- Ca$_{5}$Ge$_{3}$ in I4/mcm, temperature: 1170, phases: both: r²SCAN V$_{cryst}$ (AIMD, 1170 K) 29.11 Å³ per atom